Compound; Space group; Case; Theory; Remark; Result
4H-silicon carbide; P6₃mc; Ru-on-Si substitution (RuSi), 4H polytype, charge +1, spin 1/2, on the hexagonal site of Si, about C1 symmetry, nucleus: C with 3 Si at 1.90 to 1.91 Å and 1 Ru at 1.95 Å, 1.95 Å from the atom with the most spin, mean of 3 alike; DD-PBE0 on HSE06 geometries; sensitive to the k-mesh; "carbon-13 contact hyperfine coupling -9.35 MHz; axial component b of the carbon-13 hyperfine tensor (A∥ = a + 2b) 3.87 MHz; Voronoi spin population of the atom 0.024 electrons"
cubic diamond (carbon); -; Nb on a lattice site (NbC), charge -1, spin 1, about Td symmetry, nucleus: C with 4 C at 1.54 to 1.56 Å, 2.96 Å from the atom with the most spin, mean of 12 alike; HSE; -; "carbon-13 contact hyperfine coupling 1.35 MHz; axial component b of the carbon-13 hyperfine tensor (A∥ = a + 2b) 0.59 MHz; Voronoi spin population of the atom 0.007 electrons; net p-electron spin within the atom's projector augmented-wave sphere -0.001 electrons"